Simulation summary

A (11-20) slab of Ag1 Co2 Cu1 in R3m, No. 160 (thickness t = 5.2 Å) was studied in DFT-PBEsol, where its surface energy equals 1.82 J/m2.

A (110) slab of Ca1 In1 N1 in P4/nmm, No. 129 (thickness t = 10.2 Å) was studied in MS0 (remark: doubtful: it includes the strain energy of another functional's geometry), where its surface energy equals 0.50 J/m2.

Within PET-OMat-S (machine-learned potential), a (001) slab of Mo2 Nb1 in I4/mmm, No. 139 (thickness t = 14.3 Å) is found to have a surface energy of 3.50 J/m2.

A (11-20) slab of In1 S1 Sc2 in R3m, No. 160 (thickness t = 5.3 Å) was studied in r2SCAN+SOC, where its surface energy equals 1.09 J/m2.

A (100) slab of Co2 Sn1 Zr2 in Cmmm, No. 65 (thickness t = 7.8 Å) was studied in DFT-PBEsol, where its surface energy equals 1.93 J/m2.

Within DFT (LDA), the (100) surface of LaCoBN in P4/nmm (9.2 Å film) (remark: doubtful: it includes the strain energy of another functional's geometry) is found to have a surface energy of 2.13 J/m2.

The (11-20) surface of CdZn2S2Te in P3m1 (4.1 Å film) was studied in DFT-PBEsol, where its surface energy equals 0.28 J/m2.

Within MACE-MPA-0 (machine-learned potential), a (110) slab of Hf5 Nb1 Rh4 in P4/mmm, No. 123 (thickness t = 9.3 Å) is found to have a surface energy of 1.54 J/m2.